| formula | space group | case | experimental value | functional | remark | result |
|---|---|---|---|---|---|---|
| 2-atom Pt cluster on β-Si<sub>3</sub>N<sub>4</sub>(10-10) with 4.5 NH<sub>2</sub> and 4.5 NH per nm² | - | unreacted with the surface | - | r2SCAN+rVV10 | this method missed its lab check; may include a change of the surface itself; an atom lies within the surface; a lower flat form between the capping groups may have been missed | energy change on going from the flat-lying to the heaped or upright form 0.36 eV |
| gaseous LuOF | - | name: fluorooxolutetium | - | binary-encounter-Bethe (BEB) theory on G0W0 levels//ωB97X-D3(BJ) | not checked against measurements | peak total electron-impact ionisation cross-section 8.28 Å²; electron ionization (EI) cross-section peak energy 102 eV |
| the reaction CH2CC(O)O* + O* → CHCC(O)O* + OH* on Ir(100) | - | - | - | harmonic transition-state theory on optB88-vdW//rev-vdW-DF2 | the same calculation in rev-vdW-DF2 missed its lab check on barriers | log10 of the forward reaction rate per site in s⁻¹ at unit coverages and 200 °C 1.4; log10 of the forward reaction rate per site in s⁻¹ at unit coverages and 300 °C 3.2; log10 of the forward reaction rate per site in s⁻¹ at unit coverages and 400 °C 4.6; 300 °C reverse rate constant per site at unit coverages, log10(k/s⁻¹) 1.8 |
| In vacancy near the In-terminated InP(001)/Al<sub>2</sub>O<sub>3</sub> interface | - | 1.2 Å into the InP from interface 1, the upper cation-terminated (001) face of InP against Al2O3, at a site bonded to 2 O + 2 P | - | TASK | one site in one model; the defect moves or rebonds away from this site; includes a wider rearrangement of the stack; not converged with the cell's size; the same calculation in HSE06 missed its lab check | effective correlation energy U (negative for negative-U behavior), charge state 0 -0.56 eV |
| amorphous HfO2 on monolayer WS2 | - | O atom (bonded to 1 H at 0.96 Å and 3 Hf at 2.22 to 2.33 Å; bonded to the added H; 6.0 Å into the amorphous HfO2 from the interface) at interstitial H (charge +1; 5.8 Å into the amorphous HfO2 from the interface) in a stack | - | PBEsol ΔSCF on HSE06+D3(BJ) geometries | atoms' shifts narrowly missed their lab check; one small model of the interface | O 1s chemical shift relative to the same atom in the absence of the defect 2.22 eV; initial-state component of the O 1s CLS vs. the same atom in the defect-free cell 1.50 eV; O 1s ΔBE, final-state part (with defect minus without, same atom) 0.72 eV |
| Nb<sub>2</sub>N | P-31m, #162 | Sn atom occupying a Nb lattice site | - | DFT-r2SCAN | - | Bader charge on Sn 0.08 e; local magnetic moment on Sn 0 μ_B; Ω<sub>rel</sub> 4.4 Å^3; nearest Sn–N separation 2.34 Å; nearest Sn–Nb separation 2.92 Å |
| C_Si point defect near the interface of SiO<sub>2</sub> on Si<sub>3</sub>N<sub>4</sub> | - | 1.8 Å into the amorphous SiO2 from interface 2, at a site bonded to 1 N + 3 O, Fermi level at the VBM of amorphous Si3N4, against graphite and Si | - | DFT-r2SCAN | one site in one model; includes a wider rearrangement of the stack; its depth differs with its charge; not checked against measurements | formation energy (q = -1) 8.99 eV; formation energy (q = -2) 11.00 eV |
| thermal atomic layer deposition of RhAl from RhCl3, followed by Al(CH3)2Cl and then H2, on the mixed Al/Rh-terminated RhAl(110) surface | - | doses: 10 Pa for 2 s then 100 Pa for 10 s then 100 Pa for 10 s, with 5 s purges | - | a mean-field microkinetic model on rev-vdW-DF2 (worse than guessing on published processes) | this model missed its lab check; the window may not be saturated; growth from the precursor alone may be false; saturation is unsure, as dense layers rebuild the surface; the window has gaps; near this end, growth may be false, as a reactant would probably just condense | minimum ALD-window substrate temperature (50–400 °C scanned) 100 °C |
| a free-standing (101) film of 12 cation layers cut from polar orthorhombic (Pca21) HfO2 | - | polar axis c, with 1 × (F⁻ added on the positive face and O replaced by F on the negative face) per 36 Å² cell | - | LDA on r2SCAN+rVV10 geometries | not checked against measurements; the bare film is only metastable | ΔE per added surface charge pair vs. the bare slab (HF consumed, H<sub>2</sub>O released, ΔE < 0 is favorable) -4.950 eV |
| GeSe<sub>2</sub> glass | - | reaction Se-Se + HBr → Se-Br + H-Se of one molecule with one Se-Se bond, mean over 3 typical bonds | - | rev-vdW-DF2 on r2SCAN+rVV10 geometries | barely checked against measurements; a learned potential made the glass; probably about 0.2 eV too low, to judge by coupled cluster on molecules; many such bonds gave no path; at some sites the attacked bond doesn't fully break | barrier height from the molecule's lowest-energy configuration adjacent to the bond 1.21 eV |
| rutile SnO2 | P42/mnm | Ir on Sn's site, net spin 1 μB at charge +2 and 2 μB at charge +1 | - | DFT-r2SCAN | one charge would lose its carrier to a band; such barriers missed their lab check, and real ones can be far lower | ΔE<sub>b</sub> for electron capture, q = +2 (classical, from potential energy curves along the configuration coordinate) 0.65 eV; hole capture barrier E<sub>b</sub> (classical, CCD, initial charge state q = +1) 0.26 eV |
| α-quartz SiO<sub>2</sub> | P3<sub>2</sub>21, #154 | Ga atom occupying a Si lattice site paired with interstitial K, charge +1, spin 1/2, about C1 symmetry, nucleus: Si with 4 O at 1.59 to 1.69 Å, 1.69 Å from the atom with the most spin | - | PBEsol on HSE06 geometries | HSE06, which gave the structure, may spread the hole too far | local spin population from Voronoi analysis -0.006 electrons |
| fluorite CaF<sub>2</sub> | - | O atom occupying a F lattice site paired with the F self-interstitial, charge -1, C3v symmetry, local vibrational mode: the 3rd highest of 3, mostly of atoms other than the defect's O and F | - | DFT-r2SCAN | may lie within the host's longitudinal optical band | harmonic vibrational wavenumber 447 1/cm |
| Ti (11-29) surface | P6<sub>3</sub>/mmc, #194 | unreconstructed, vicinal to (0001) | Ti (phase not stated): work function 4.16 eV (thermal work function, thermionic) | DFT-PBEsol | not checked against measurements | vacuum work function 3.75 eV |
| reaction Al(C2H5)(dmap)* → Al(dmap)* + C2H5* on Al/Cu-terminated θ-CuAl2(101) | - | dmap: 1-dimethylamino-2-propoxide | - | rev-vdW-DF2 | - | Al-C separation at the saddle point for the dissociating bond 2.39 Å; transition-state imaginary-mode wavenumber with immobile slab atoms, sign dropped 88 1/cm; Q<sub>ads</sub>^TS (Bader, net) -0.37 e; ZPE correction to E<sub>a</sub>,fwd -0.03 eV |
| interstitial O<sub>2</sub> molecule in a-InGaZnO of composition In:Ga:Zn = 1:4:1 | - | mean over sites beside voids | - | DFT-r2SCAN | a learned potential made the glass; not checked against measurements, and a related check on crystals missed | effective U of the defect 0.05 eV |
| elementary step BBr<sub>3</sub>* + * → BBr<sub>2</sub>* + Br* on Mo(111) | - | - | - | harmonic transition-state theory on optB88-vdW//rev-vdW-DF2 | the same calculation in rev-vdW-DF2 missed its lab check on barriers | 300 °C reverse rate constant per site at unit coverages, log10(k/s⁻¹) 5.5 |
| tetragonal (P42/nmc) Hf<sub>0.5</sub>Zr<sub>0.5</sub>O<sub>2</sub> co-doped with 3.12 at.% Al and 3.12 at.% P (cation basis) | - | stress-free, one quasi-random Hf15Zr15AlPO64 cell | - | r2SCAN+rVV10 | not checked against measurements; the tetragonal cell is distorted, and is tetragonal only on average; the cell is held, and may deform if free | ε<sub>∞</sub> (mean) 4.81 |
| La<sub>2</sub>Si<sub>2</sub>O<sub>7</sub> glass | - | one H2O molecule, at one cell's lowest site, centred 1.25 Å from the nearest atom of the undisturbed glass, closest contact H to O 1.49 Å | - | r2SCAN+rVV10 | not checked against measurements; a learned potential made the glass; bonds of the glass change; for the intact gas, which may also react with the glass; counted from a lower form of the glass | incorporation energy relative to the isolated gas species (negative if bound) -1.52 eV; ZPE correction to the solution energy 0.10 eV |
| non-crystalline In–Ga–Zn oxide with [In]:[Ga]:[Zn] = 3:1:1 | - | O atom (bonded to 2 In and 2 Ga; 2.81 Å from the defect) at an O vacancy (charge 0; the missing O was bonded to 1 In and 2 Ga; nearest metals In at 1.4 Å, Ga at 1.8 Å, Ga at 2.3 Å, In at 3.5 Å and In at 3.5 Å) | - | DFT-r2SCAN | not checked against measurements; a learned potential made the glass; it may ionize in a larger cell; with the core hole its sign may differ | initial-state O 1s core-level shift (CLS) from the mean O binding energy in the defect-free film 0.48 eV; initial-state contribution to the O 1s binding energy shift, referenced to the same atom with no defect present 0.14 eV |
| Hf(NH<sub>2</sub>)Cl* → Hf(HCl)(NH)* on Hf/N-terminated HfN(100) | - | - | - | harmonic transition-state theory on optB88-vdW//rev-vdW-DF2 | the same calculation in rev-vdW-DF2 missed its lab check on barriers | log10 of the forward rate coefficient in s⁻¹ at 200 °C -22.4; log10 of the forward rate coefficient in s⁻¹ at 300 °C -15.9; log10 of the forward rate coefficient in s⁻¹ at 400 °C -11.4; decadic logarithm of the backward rate coefficient in s⁻¹ at 300 °C 11.2 |
| amorphous In-Ga-Zn oxide (In:Ga:Zn = 5:1:6) | - | O atom (bonded to 2 In and 2 Zn; to 2 In and 3 Zn without the defect; 2.78 Å from the defect) at an O vacancy (charge +2; the missing O was bonded to 1 In and 2 Zn; nearest metals In at 2.2 Å, Zn at 2.7 Å, Zn at 2.8 Å, Zn at 2.8 Å and Zn at 3.0 Å) | - | HSE06 on r2SCAN geometries | such values missed their lab check; a learned potential made the glass; includes a lasting rearrangement of the glass | C_Q (e²qQ/h) of ¹⁷O 1.98 MHz |
| beta-Ga2O3 | C2/m | K on Ga's site, charge +1, spin 3/2, on the Ga site with 4 O at a mean 1.84 Å, about C1 symmetry, nucleus: Ga with 6 O at 1.88 to 2.11 Å, 5.07 Å from the atom with the most spin | - | DD-PBE0 on HSE06 geometries | a lower, rearranged state exists | ⁶⁹Ga quadrupole coupling constant -23.4 MHz; local spin population from Voronoi analysis -0.010 electrons |
| AlN | - | Ru atom occupying an Al lattice site, charge +2, spin 1/2, about Cs symmetry, nucleus: Ru with 4 N at 1.86 to 1.96 Å, part of the defect and with the most spin | - | DD-PBE0 on HSE06 geometries | not checked against measurements | ¹⁰¹Ru NQCC (eQV_zz/h) 181 MHz |
| interstitial O near the interface of HfO2 on Ge(001) | - | 5.9 Å into the amorphous HfO2 from interface 1, the upper (001) face of Ge against HfO2, bonded to 3 Hf + 1 O at charge 0, bonded to 3 Hf at charge -2, Fermi level at the VBM of Ge, against O2 molecules | - | DFT-HSE06 | one site in one model; not checked against measurements | formation energy (q = 0) 0.88 eV; formation energy (q = -1) 1.62 eV |
| H<sub>2</sub>O adsorbed on the Si-terminated TaSi<sub>2</sub>(10-12) surface pre-covered by 11.8 O nm⁻² | - | 1.53 nm² cell | - | r2SCAN+rVV10//rev-vdW-DF2 | the same calculation in rev-vdW-DF2 missed its lab check on clean surfaces; the surface itself rearranges; the layer rearranges into a lower form than its reference | energy of adsorption (negative = exothermic) -1.01 eV; shift in adsorption energy vs. the clean surface (positive if weaker) -0.48 eV |
| unsupported w-ZnO(0001) film (P6_3mc, 7 cation layers) | - | 2×2 cell, with 2 × (OH⁻ added on the positive face and H⁺ added on the negative face), doped with 1 Ca for Zn per 36 Å² cell, dopants in the outermost cation layer at the polarization's positive face | - | r2SCAN+rVV10 | not checked against measurements | mean change on doping in the bond vectors of cation layer 1, counted from the polarization's positive face 0.34 Å; mean change on doping in the bond vectors of cation layer 2, counted from the polarization's positive face 0.06 Å; mean change on doping in the bond vectors of cation layer 3, counted from the polarization's positive face 0.02 Å; mean change on doping in the bond vectors of cation layer 4, counted from the polarization's positive face 0.01 Å; mean change on doping in the bond vectors of cation layer 5, counted from the polarization's positive face 0.00 Å; mean change on doping in the bond vectors of cation layer 6, counted from the polarization's positive face 0.00 Å |
| alpha-Al<sub>2</sub>O<sub>3</sub> | - | C atom occupying an Al lattice site paired with a Si atom occupying an Al lattice site, in its lowest form at each charge | - | DFT-r2SCAN | not checked against measurements | (+2/+1) CTL above the VBM 3.46 eV; ∂(ε(+2/+1) − E<sub>VBM</sub>)/∂P -18 meV/GPa; linear pressure coefficient of E<sub>CBM</sub> − ε(+2/+1) 68 meV/GPa |
| hydroxylated monoclinic ZrO2(-111), with 4.5 bridging OH per nm² | - | surface Zr atom (bonded to 7 O, and to F of the adsorbate; 1.7 Å below the adsorbate-free surface's top heavy atom) beside intact adsorbed BF3, coverage 0.75 per nm² | - | HSE06 ΔSCF on r2SCAN+rVV10 geometries | its lab check passed, but had no case like this; a bond of the surface opens; less sure for a transition metal in a compound | Zr 3d5/2 CLS relative to the substrate component 0.35 eV |
| amorphous In-Zn-O with In:Zn = 5:1 | - | O atom (bonded to 4 In; 3.57 Å from the defect) at an O vacancy (charge +2; the missing O was bonded to 4 In; nearest metals In at 2.0 Å, In at 2.5 Å, In at 2.9 Å, In at 3.0 Å and Zn at 3.2 Å) | - | HSE06 on r2SCAN geometries | such values missed their lab check; a learned potential made the glass; includes a lasting rearrangement of the glass | C_Q (e²qQ/h) of ¹⁷O 1.08 MHz |
| protonolysis reaction TaCl<sub>4</sub>I(g) + HI(g) → TaCl<sub>3</sub>I<sub>2</sub>(g) + HCl(g) | - | - | - | ωB97X-D3(BJ) | - | Ta–I internuclear separation for the new bond in the first-listed product 2.61 Å; Mayer bond order of the new Ta-I bond in the first product 1.26; partial atomic charge (Hirshfeld) on Ta in product 1 0.48 e; H-Cl bond length in the second product (bond formed by the reaction) 1.28 Å; MBO(H–Cl) for the new bond in the second product 0.99 |
| gaseous AlH2(OH) | - | name: dihydrido(hydroxo)aluminium | - | G0W0@ωB97X-D3(BJ)//ωB97X-D3(BJ) | not checked against measurements | binding energy of occupied level 2, counted from the highest, with levels of like energy grouped 12.4 eV; binding energy of occupied level 3, counted from the highest, with levels of like energy grouped 12.7 eV; binding energy of occupied level 4, counted from the highest, with levels of like energy grouped 14.2 eV; binding energy of occupied level 5, counted from the highest, with levels of like energy grouped 17.6 eV; binding energy of occupied level 6, counted from the highest, with levels of like energy grouped 30.8 eV |